Q: What does r2SCAN+rVV10 give for the reaction OH* + EtOH → OEt* + H2O (surface group's replacement) on hydroxylated anatase-phase TiO₂ (001), terminal OH site density 4.7 per nm² (A = 1.28 nm² per surface cell)?
A: The q_Bader of the reacting Ti atom at the TS is 2.33 e and the q_Bader of the reacting H atom at the TS is 0.64 e.

Q: What does r2SCAN+rVV10 give for the reaction N-H* + Ti(OiPr)4 → N-Ti(OiPr)3* + iPrOH (first ligand exchange) on TiN(111) where the next N layer is entirely NH (A = 0.93 nm² per surface cell) (remark: crowded by its periodic images)?
A: The q_Bader of the reacting Ti atom at the TS is 2.26 e and the q_Bader of the reacting O atom at the TS is -1.19 e.